Simulation summary

r²SCAN run on (105) Mo4W3 surface (I4/mmm, #139) finished: surface energy = 3.49 J/m2
r²SCAN run on (111) B2 PdMg surface finished: surface energy = 1.41 J/m2
r²SCAN run on (311) Cr4FeMgO8 surface (F-43m, #216) (remark: may be polar) finished: surface energy = 1.74 J/m2
r2SCAN+rVV10 run on (101) Na2H4Te2O7 surface (P-1, #2) finished: surface energy = 0.42 J/m2